DFT results

layered hexagonal AlN [P63/mmc] by DFT (PBE) -> static dielectric constant 29.1 [experiment: AlN (hexagonal, P63mc): static permittivity = 9.1]
HfVN2 [P4/mmm], spins ferromagnetic by DFT-LDA (remark: doubtful) -> magnetic moment 0.19 μB/atom